First-principles data

## RbICl2 (P21/c, monoclinic)
r²SCAN+rVV10 results
density-of-states mass of the electrons: 2.92 mₑ
electron mass in the lightest direction: 1.01 mₑ
electron mass in the heaviest direction: 5.76 mₑ
electrons' distance to the next band at their edge: 0.32 eV
density-of-states mass of the holes: 2.80 mₑ
hole mass in the lightest direction: 1.46 mₑ